DFT results

formula & system & functional & In–Cl distance (bond broken in the reaction) [angstrom] & Mayer bond order of the In–Cl bond broken in the reaction & Si–N distance (bond broken in the reaction) [angstrom] & Mayer bond order of the Si–N bond broken in the reaction & In–N distance (bond formed in the reaction) [angstrom] & Mayer bond order of the new In–N bond made by the reaction \\
\hline
the reactant complex of the gas-phase ligand exchange InCl3 + Si(CH3)3(N(CH3)2) → In(N(CH3)2)Cl2 + SiCl(CH3)3 & singlet & ωB97X-D3(BJ) & 2.33 & 0.94 & 1.83 & 0.81 & 2.24 & 0.41 \\